DFT results

Formula	System	Method	Remark	Quadrupole coupling C_Q of ¹⁷O [MHz]
a-InGaZnO4 cooled at a rate of 270 × 10¹² K/s	O atom (bonded to 1 In, 1 Ga and 1 Zn at 1.83 to 2.13 Å), quenched, defect-free, sample ID 1	r2SCAN with semicore states	such values missed their lab check; a learned potential made the glass	5.23